Calculated properties

| crystal | system | method | remark | result |
|---|---|---|---|---|
| overlayer of NH on Al-terminated Ni₂Al₃(101̄1) | periodic surface cell of 1.21 square nanometres | RPBE//rev-vdW-DF2 | not checked against measurements; the surface itself rearranges | adlayer formation energy per adsorbate at 6.6/nm², with gaseous NH₃ and H₂ as reference states -0.72 eV; adlayer formation energy per adsorbate at 8.3/nm², with gaseous NH₃ and H₂ as reference states -0.61 eV; adlayer formation energy per adsorbate at 10.8/nm², with gaseous NH₃ and H₂ as reference states -0.52 eV; adlayer formation energy per adsorbate at 12.4/nm², with gaseous NH₃ and H₂ as reference states -0.38 eV; adlayer formation energy per adsorbate at 13.2/nm², with gaseous NH₃ and H₂ as reference states -0.23 eV |
| CH₃O-covered Al/Cu-terminated θ-CuAl₂(101) surface | periodic surface cell of 1.41 square nanometres | RPBE//rev-vdW-DF2 | not checked against measurements | ΔEf per adsorbate at θ = 0.7 nm⁻² (ref. CH₄(g), H₂O(g), H₂(g)) 0.44 eV; ΔEf per adsorbate at θ = 7.1 nm⁻² (ref. CH₄(g), H₂O(g), H₂(g)) 0.63 eV |